- product complex of the gas-phase ligand exchange CuCl + Al(N(CH3)2)3 → Cu(N(CH3)2) + Al(N(CH3)2)2Cl, singlet: ωB97X-D3(BJ) r_Al–Cl (bond formed during the reaction) 2.16 Å, Mayer bond order (MBO) of the Al–Cl bond created during the reaction 1.09
- the transition state of the gas-phase ligand exchange CrO2Cl2 + AlH3 → CrH(O)2Cl + AlH2Cl, singlet path: ωB97X-D3(BJ) interatomic distance R(Al-Cl) of the incipient bond 2.54 Å, MBO(Al···Cl) for the bond being formed 0.29